Task: estimate the HSE06 result for rhombohedral RbLaO2 [R3m, no. 160] (on the lattice of CsLaO2).
Answer: theoretical minimum direct band gap 4.635 eV

Task: estimate the PBEsol result for orthorhombic Hf3AlN2 [Immm, no. 71] (remark: without LO-TO splitting).
Answer: highest optical phonon frequency at Γ 551 cm^-1